LaGaSi2 (P-3m1), with the lattice vectors of LaAlSi2; DFT (PBEsol) (remark: without LO-TO splitting); highest zone-center phonon: 359 cm⁻¹
CuNiP (F-43m); SOGGA (remark: without LO-TO splitting); highest zone-center phonon: 348 cm⁻¹